Crystal, System, Functional, Remark, Result
"2,2,6,6-tetramethyl-3,5-heptanedione (enol) adsorbed on bare TiN(100)", "coverage 0.56 per nm², intact", rev-vdW-DF2, -, shortest bond from adsorbate O to surface Ti 2.02 Å
EtCOOH adsorbed on bare C54-TiSi2(001), "coverage 0.64 per nm², intact", optB88-vdW, "the thin slab distorts; the surface is metastable, as it has a lower form; a bond of the surface opens", shortest bond from adsorbate O to surface Ti 2.16 Å
iPrOH adsorbed on bare Ti(0001), "coverage 0.84 per nm², intact", r²SCAN+rVV10, "the slab's magnetism is unchecked; the slab's magnetism is probably much exaggerated; at best metastable, as a reacted form is lower in r2SCAN+rVV10", shortest bond from adsorbate O to surface Ti 2.29 Å; largest change in C-O bond length on adsorption 0.061 Å; largest change in O-H bond length on adsorption 0.016 Å; largest change in C-C bond length on adsorption -0.012 Å
"MeOH adsorbed on fluorinated anatase TiO2(101), with 5.2 terminal F and 5.2 bridging F per nm²", "undissociated, 0.86 molecules/nm²", r²SCAN+rVV10, -, "shortest bond from adsorbate O to surface Ti 2.18 Å; shortest hydrogen bond (O-H···F, from the adsorbate's H to the acceptor) 1.76 Å; largest change in C-O bond length on adsorption 0.024 Å; largest change in O-H bond length on adsorption 0.015 Å; largest change in C-H bond length on adsorption -0.006 Å"